## Zr3Si2 (space group P4/mbm), interstitial O
DFT (r2SCAN) results
interstitial oxygen binding energy: 4.79 eV
ΔV_rel(O_i): 2.8 Å^3
net cell magnetic moment change ΔM for one added O atom: 0.00 μ_B